compound & system & theory & remark & ¹¹⁵In NMR quadrupolar coupling parameter C_Q [MHz] & asymmetry parameter η of the electric field gradient tensor \\
\hline
amorphous InGaZnO4 (cooled at 270 K/ps) & In atom (bonded to 6 O; 2.79 Å from the defect) at interstitial H (charge +1; as a hydroxyl; nearest metals Ga at 2.5 Å, Ga at 2.6 Å, Ga at 2.7 Å, In at 2.8 Å and Zn at 2.8 Å) & r²SCAN & such values missed their lab check, which had only other elements; a learned potential made the glass & 134 & 0.38 \\